Calculated properties

Calculations on the (100) surface of Fe₄Co (C2/m) (5.7 Å film) with PBEsol yield a work function Φ of 4.20 eV.
Calculations on the (112̄0) surface of Sn₂GePb (P3m1) (9.0 Å film) with LDA (remark: doubtful) yield a work function Φ of 4.10 eV.
Calculations on the (010) surface of TiCoSi (Pnma) (3.7 Å film) with PBEsol yield a work function Φ of 4.48 eV.
Calculations on the (112̄0) surface of Li₄Ag₂PbBi (R3m) (11.8 Å film) with PBE+D3(BJ) yield a work function Φ of 4.04 eV.